Simulation summary

Q: What does PBEsol on HSE06 geometries give for the C_N–C_N center in h-boron nitride (at the measured lattice, charge +1, spin 1/2, about C2v symmetry, nucleus: B with 2 N at 1.42 to 1.43 Å and 1 C at 1.52 Å, 1.52 Å from the atom with the most spin, mean of 2 alike)?
A: The isotropic ¹¹B hyperfine coupling a is -5.77 MHz, the axial ¹¹B hyperfine coupling b (A∥ = a + 2b) is -0.59 MHz, the quadrupole coupling eQVzz/h of ¹¹B is 3.86 MHz and the net spin on the atom (in its Voronoi cell) is 0.009 electrons.